DFT results

Calculations on the reaction O-WCl4* + N2H4 → O-WCl3(NHNH2)* + HCl (co-reactant's ligand exchange; following O-H* + WCl5 → O-WCl4* + HCl; the grafted W is bonded to one O and one OH of the surface) on SiO2(101) surface (α-cristobalite) bearing 4.9 OH/nm² as single silanols (cell cross-section 1.63 nm² parallel to the surface) with r2SCAN+rVV10 (remark: the saddle may be that of another motion) yield a R(W-N) in the transition-state geometry, new bond of 2.06 Å, a R(H-O) in the transition-state geometry, new bond of 0.98 Å, a R(H-Cl) in the transition-state geometry, new bond of 1.29 Å, a transition-state interatomic distance of the N–H bond broken in the reaction of 1.87 Å, a transition-state interatomic distance of the O–H bond broken in the reaction of 2.67 Å and a transition-state interatomic distance of the W–Cl bond broken in the reaction of 2.73 Å.